cubic Au4AgSr (space group F-43m) was studied in isotropic Eliashberg theory in r²SCAN, where its superconducting temperature by isotropic Eliashberg theory in r2SCAN equals 0.1 K.